## alpha-quartz SiO2, complex of hydrogen in an interstitial position and substitutional nitrogen on the oxygen site, overall spin moment 1 μB when the defect charge is -1, 0 μB when it is -2, metastable arrangement when it is -2
DD-r2SCAN results
remark: one charge is never the lowest (negative U); the pair isn't bound at some charges; one vibration describes it poorly; from an extrapolated curve; such values missed their lab check
S (q = -2, from the q = -1 geometry): 80